DFT results

formula; space group; functional; width of hyperbolic range [eV]; mean interband ε2 from 800 to 2500 nm
TaNb4C5; Immm; r2SCAN meta-GGA; 0.00; 15
strontium platinum germanide (SrPt3Ge); #129; r2SCAN meta-GGA; 0.00; 36